With a mean-field microkinetic model on rev-vdW-DF2 (worse than guessing on published processes), we obtain for thermal ALD of Mo on Mo(321) from Mo(C6H6)2, then O2, then H2 (doses: 10 Pa for 2 s then 100 Pa for 10 s then 100 Pa for 10 s, with 5 s purges) (remark: this model missed its lab check; every site acts as a step edge in the model; the precursor already loosens a ligand as it lands; the model has no sink for the precursor's carbon, so any that stays limits growth; saturation is unsure, as dense layers rebuild the surface; self-limited growth) a net areal density of Mo atoms added per cycle at 400 °C of 2.7 atoms/nm².